Calculated properties

At the PBE0@PBE level, a 2D slab of InGa₅Te₆ (under an in-plane biaxial strain of -1.2%) shows an ionization energy of 5.62 eV. At the GGA-PBEsol level, InAu₃O₂ (space group Pmma) (remark: doubtful) shows an energy of formation of -0.05 eV/atom. At the GGA-PBE level, epsilon-FeSi (space group P213) (-1% biaxial strain in the (111) plane) shows a volume of 10.8 Å³/atom. At the RPBE+U level, half-Heusler DyPtBi shows a net moment of 1.63 μB/atom. According to GGA-PBE, Ti₅Al₂C₃ MAX phase (+1% strain applied along the [11̄00] axis) has a density of states within about 0.2 eV of the Fermi level of 0.305 states/eV per atom. At the MACE-MPA-0 (machine-learned potential) level, LiGdOS (space group P4/nmm) shows a volume of 16.4 Å³/atom. At the GGA-PBE level, Y₂Sc₃InN₆ (space group Cm) shows a lattice constant a of 14.45 Å, a lattice constant b of 3.315 Å, a lattice constant c of 6.626 Å, a density of 5.497 g/cm³, a mean distance to the nearest neighbour of 2.289 Å and a β of the conventional cell of 103.2 °. According to GGA-PBE, CsPbI3 (space group P4/mbm) (-2% biaxial strain in the (001) plane) has a calculated band gap of 1.46 eV. According to GGA-PBE, Ni₇Al₂Ga₂ (space group P6̄m2) (ε_biax = -2% in the (0001) plane) has a strain normal to the (0001) plane of 1.046 %. At the GGA-PBE level, Sr₂LaIrO₆ (space group R3̄) shows a density of 6.587 g/cm³, a mean distance to the nearest neighbour of 2.144 Å, a lattice constant a of 6.085 Å, a lattice constant c of 14.21 Å and a mean distance from the Sr site to its 12 nearest neighbours of 3.008 Å. According to PET-OMat-S (machine-learned potential), CuZr (space group Pm3̄m) (ε_biax = -2% in the (111) plane) has an energy relative to the unstrained cell of 7.884 meV/atom and a mean in-plane stress, positive in tension of -3.609 GPa. At the DFT-LDA level, gamma-magnesium hydride (initial structure: Pbcn) shows a calculated band gap of 3.28 eV. According to GGA-PBEsol, InFe₂GaO₆ (space group P3̄m1) (nonmagnetic calculation) (remark: doubtful) has an energy relative to the ferromagnetic start of 404.6 meV per Fe atom. According to WC, perovskite-type LaRh₃B (+2.25% strain applied along the [001] axis) (remark: without LO-TO splitting) has a top optical phonon of 509 cm-1. According to PET-OMat-S (machine-learned potential), CdMnSe₂ (space group Pm) (ε_biax = +2% in the (100) plane) has an energy relative to the unstrained cell of 5.147 meV/atom and a mean in-plane stress, positive in tension of 1.478 GPa. According to WC, Cu2GaN2I (space group I-4m2) (on the lattice of Cu2AlN2I) has a density of states within about 0.2 eV of the Fermi level of 0.439 states/eV per atom.